Simulation summary

| Compound | Space group | Theory | Remark | Energy of mixing from Cu2ZrTe3 and Cu2ZrS3 in the C2/m structure [meV/atom] |
|---|---|---|---|---|
| Zr2Cu4TeS5 | Cm | DFT-PBEsol | doubtful: the cell and its end members may not have kept one structure | 12.77 |